Calculated properties

Crystal  Symmetry  Case  Method  Remark  Result
MoN  P63mc  -  vdW-DF  -  density of states within about 0.2 eV of the Fermi energy 0.796 states/eV per atom; Fermi velocity averaged over the Fermi surface 3.405 10⁵ m/s
Ru2NiCu3  P-3m1  -  PBE  -  density of states within about 0.2 eV of the Fermi energy 1.074 states/eV per atom; spin polarization near E_F 1.51 %; maximum site-projected spin moment 0.325 Bohr magnetons
TaPtS4  P2/m  in the TaPtSe4 lattice  optB86b-vdW  -  density of states within about 0.2 eV of the Fermi energy 0.545 states/eV per atom
HfNb2CN2  P3m1  -  PBE  -  density of states within about 0.2 eV of the Fermi energy 0.403 states/eV per atom
AlB3N2P2  P3m1  -  LDA  -  density of states within about 0.2 eV of the Fermi energy 0.229 states/eV per atom
rock-salt YBi  Fm-3m  -  PBEsol  -  density of states within about 0.2 eV of the Fermi energy 0.154 states/eV per atom; Fermi velocity averaged over the Fermi surface 7.401 10⁵ m/s
PbSi2C2Sn  P3m1  in the GeSi2C2Sn lattice  rev-vdW-DF2  -  density of states within about 0.2 eV of the Fermi energy 0.256 states/eV per atom
TaMoN  P4/nmm  (110) in-plane biaxial strain of -0.75%  PBE  -  density of states within about 0.2 eV of the Fermi energy 0.248 states/eV per atom; E_strained − E_unstrained 2.869 meV per atom; average in-plane stress (tensile positive) -5.093 GPa
AuCuSn2  P-3m1  +3% biaxial strain in the (10-10) plane  PBEsol  -  density of states within about 0.2 eV of the Fermi energy 0.338 states/eV per atom; Fermi velocity averaged over the Fermi surface 10.92 10⁵ m/s; E_strained − E_unstrained 12.27 meV per atom; average in-plane stress (tensile positive) 3.378 GPa
BaY2Zr  P-6m2  uniaxial [1-100] strain of -0.5%  PBEsol  -  density of states within about 0.2 eV of the Fermi energy 1.353 states/eV per atom; E_strained − E_unstrained 0.124 meV per atom; σ_uniaxial (tensile > 0) -0.232 GPa
TiTaSe2Te2  Pm  -  optB88-vdW  doubtful: it relaxed to a cell whose proportions differ from the given one's by over 8%  density of states within about 0.2 eV of the Fermi energy 0.567 states/eV per atom
omega-Zr  P6/mmm  -  PBEsol  -  density of states within about 0.2 eV of the Fermi energy 0.989 states/eV per atom; Fermi velocity averaged over the Fermi surface 3.327 10⁵ m/s
Mo6SiAs  Pm-3  -  WC  -  density of states within about 0.2 eV of the Fermi energy 0.511 states/eV per atom
Sb2OTe2  P4/nmm  -  PBE+D3(BJ)  doubtful  density of states within about 0.2 eV of the Fermi energy 0.062 states/eV per atom
FePtNi2  Cmmm  -  LDA (VWN)  -  density of states within about 0.2 eV of the Fermi energy 1.071 states/eV per atom; Fermi velocity averaged over the Fermi surface 2.725 10⁵ m/s; spin polarization near E_F -57.98 %; maximum site-projected spin moment 2.866 Bohr magnetons
GeNbO4  R-3m  -  PBE  -  density of states within about 0.2 eV of the Fermi energy 0.271 states/eV per atom